Calculated properties

Crystal	Space group	Case	Theory	Result
tetragonal CaScSe<sub>2</sub>	P4/mmm	sodium dopant on a calcium site (Na<sub>Ca</sub>), 1 in every 8 substituted	HSE03	density of states within about 0.4 eV of the Fermi energy 0.344 states/eV per atom
cubic CaCu<sub>4</sub>In	F-43m	neutral nitrogen interstitial defect (N<sub>i</sub>), cell size N<sub>atoms</sub> = 24	HSE06 hybrid DFT	density of states within about 0.4 eV of the Fermi energy 0.301 states/eV per atom
rhombohedral Mn<sub>2</sub>CrGeS<sub>6</sub>	R3	neutral manganese vacancy (V<sub>Mn</sub>) (site 1 of 2), cell size N<sub>atoms</sub> = 30	r2SCAN meta-GGA	density of states within about 0.4 eV of the Fermi energy 0.284 states/eV per atom; spin polarization P close to the Fermi level 25.73 %; cell spin magnetic moment 26.94 μB; largest local spin magnetic moment μ<sub>spin</sub> 4.025 μB
trigonal HfPtPd<sub>2</sub>Te<sub>8</sub>	P3m1	-	DFT-LDA	density of states within about 0.4 eV of the Fermi energy 0.428 states/eV per atom
Zr3MnAl3Si2	P-62m	neutral Zr vacancy, 27-atom cell	r2SCAN meta-GGA	density of states within about 0.4 eV of the Fermi energy 0.503 states/eV per atom; spin polarization P close to the Fermi level -11.88 %; cell spin magnetic moment 5.41 μB; largest local spin magnetic moment μ<sub>spin</sub> 2.854 μB
tetragonal RuNiAl<sub>2</sub>	P4/mmm	-	AM05	density of states within about 0.4 eV of the Fermi energy 0.280 states/eV per atom
Sc3Ni7P4	C2/m	Mn substituting for Ni (site 2 of 4), 1 in 14	r2SCAN+rVV10	density of states within about 0.4 eV of the Fermi energy 0.523 states/eV per atom; spin polarization P close to the Fermi level 4.54 %; cell spin magnetic moment 4.237 μB; largest local spin magnetic moment μ<sub>spin</sub> 3.340 μB
hexagonal MgCu<sub>6</sub>Al	P-6m2	neutral magnesium on the copper site (Mg<sub>Cu</sub>) (site 2 of 2), cell size N<sub>atoms</sub> = 24	r2SCAN meta-GGA	density of states within about 0.4 eV of the Fermi energy 0.294 states/eV per atom
trigonal Nb<sub>3</sub>AlC<sub>2</sub>N<sub>2</sub>	P3m1	neutral nitrogen vacancy (V<sub>N</sub>) (next to 1 Al and 3 Nb), cell size N<sub>atoms</sub> = 32	r2SCAN meta-GGA	density of states within about 0.4 eV of the Fermi energy 0.393 states/eV per atom
tetragonal Ba<sub>2</sub>ZnAl<sub>7</sub>	P-4m2	strontium dopant on a barium site (Sr<sub>Ba</sub>), 1 in every 8 substituted	r2SCAN meta-GGA	density of states within about 0.4 eV of the Fermi energy 0.277 states/eV per atom
La4GeP2Se	P2/m	neutral La vacancy (next to 2 Ge, 3 P and 1 Se), 32-atom cell	r2SCAN+SOC	density of states within about 0.4 eV of the Fermi energy 0.429 states/eV per atom
Fe3Co5	P3m1	-	AM05	density of states within about 0.4 eV of the Fermi energy 1.247 states/eV per atom; spin polarization P close to the Fermi level -44.12 %; largest local spin magnetic moment μ<sub>spin</sub> 2.475 μB